Simulation summary

crystal	case	method	CBM effective mass [m0]
orthoenstatite-type magnesium metagermanate	-2.25% biaxial strain in (001), no Poisson relaxation	HSE06	0.40